Task: estimate the optB86b-vdW on r²SCAN geometries result for interstitial Ga in RhSi in Pnma (remark: not checked against measurements; it pushes an atom of Si off its site).
Answer: E_sol(Ga) vs. bulk Ga 2.36 eV

Q: What does rev-vdW-DF2 on r²SCAN+rVV10 geometries give for one Ar atom in amorphous phase of SnO2 (at one cell's lowest site, centred 1.42 Å from the nearest atom of the undisturbed glass, closest contact Ar to O 2.47 Å) (remark: not checked against measurements; a learned potential made the glass; bonds of the glass change)?
A: The E_sol (vs. free gas, < 0 if bound) is 2.23 eV.

Task: estimate the DD-PBE0 on r²SCAN geometries result for interstitially incorporated Rh in amorphous GeSe2 (charge -1, Fermi level at mid-gap, mean over cells' lowest sites) (remark: not checked against measurements; a learned potential made the glass; the guest binds to a flaw of the glass in some cells).
Answer: dissolution energy with respect to a free Rh atom -5.57 eV

Q: What does DFT (r2SCAN) give for a Zr atom occupying a W lattice site in WSi2 in I4/mmm (rich limits set by the pure elements or spontaneous vacancies, ignoring other compounds) (remark: not checked against measurements; may not be converged with the cell's size)?
A: The dissolution energy of Zr from bulk Zr (W-rich) is 0.58 eV and the dissolution energy of Zr from bulk Zr (Si-rich) is -0.36 eV.

Task: estimate the DD-PBE0 on r²SCAN geometries result for an extra Pt atom in amorphous Si3N4 (charge +2, Fermi level at mid-gap, mean over cells' lowest sites) (remark: not checked against measurements; a learned potential made the glass; the guest binds to a flaw of the glass in some cells).
Answer: dissolution energy with respect to a free Pt atom -2.02 eV

Task: estimate the DFT (r2SCAN) result for a Re atom occupying an Al lattice site in NiAl in Pm-3m (rich limits set by the pure elements or spontaneous vacancies, ignoring other compounds) (remark: not checked against measurements).
Answer: dissolution energy of Re from bulk Re (Ni-rich) 1.37 eV and dissolution energy of Re from bulk Re (Al-rich) 2.43 eV

Q: What does DFT (r2SCAN) give for interstitial B in V2AlC in P63/mmc (most stable site, B next to 3 Al and 3 V, B taken from B2H6 with release of H2) (remark: not checked against measurements)?
A: The dissolution energy neglecting zero-point vibrations is 1.95 eV and the zero-point-corrected energy of solution ΔE_sol is 1.59 eV.

Task: estimate the r²SCAN+rVV10 on r²SCAN geometries result for amorphous SiO2 (densified) containing one interstitial Co atom (charge -1, Fermi level at mid-gap, mean over cells' lowest sites) (remark: not checked against measurements; the glass is a bond-switching model).
Answer: incorporation energy with respect to bulk Co 4.66 eV and dissolution energy with respect to a free Co atom -0.23 eV